Calculated properties

K3BiO3 [I-43m]
functional: a learned potential, on slabs that it relaxed and DFT didn't
mean surface energy of the equilibrium shape, from slabs that a learned potential relaxed and DFT didn't: 0.24 J/m²
share of the equilibrium shape on its main form of face, from slabs that a learned potential relaxed and DFT didn't: 100 %
flatness of the equilibrium shape, from slabs that a learned potential relaxed and DFT didn't: 1
elongation of the equilibrium shape, from slabs that a learned potential relaxed and DFT didn't: 1
sphericity of the equilibrium shape, from slabs that a learned potential relaxed and DFT didn't: 0.81

LaPt [Cmcm, No. 63], face: (0 1 0)
functional: a learned potential, on slabs that it relaxed and DFT didn't
mean surface energy of the equilibrium shape, from slabs that a learned potential relaxed and DFT didn't: 1.20 J/m²
share of the equilibrium shape on its main form of face, from slabs that a learned potential relaxed and DFT didn't: 47 %
flatness of the equilibrium shape, from slabs that a learned potential relaxed and DFT didn't: 1.01
elongation of the equilibrium shape, from slabs that a learned potential relaxed and DFT didn't: 1.08
sphericity of the equilibrium shape, from slabs that a learned potential relaxed and DFT didn't: 0.92
share of the equilibrium shape on {010}, from slabs that a learned potential relaxed and DFT didn't: 21 %

Na3Li3Cr2F12 [Ia-3d]
functional: a learned potential, on slabs that it relaxed and DFT didn't
mean surface energy of the equilibrium shape, from slabs that a learned potential relaxed and DFT didn't: 0.63 J/m²
share of the equilibrium shape on its main form of face, from slabs that a learned potential relaxed and DFT didn't: 99 %
flatness of the equilibrium shape, from slabs that a learned potential relaxed and DFT didn't: 1
elongation of the equilibrium shape, from slabs that a learned potential relaxed and DFT didn't: 1
sphericity of the equilibrium shape, from slabs that a learned potential relaxed and DFT didn't: 0.91

bixbyite Al2O3, face: (1 1 0)
functional: a learned potential, on slabs that it relaxed and DFT didn't
mean surface energy of the equilibrium shape, from slabs that a learned potential relaxed and DFT didn't: 1.36 J/m²
share of the equilibrium shape on its main form of face, from slabs that a learned potential relaxed and DFT didn't: 100 %
flatness of the equilibrium shape, from slabs that a learned potential relaxed and DFT didn't: 1
elongation of the equilibrium shape, from slabs that a learned potential relaxed and DFT didn't: 1
sphericity of the equilibrium shape, from slabs that a learned potential relaxed and DFT didn't: 0.85
share of the equilibrium shape on {110}, from slabs that a learned potential relaxed and DFT didn't: 0.00 %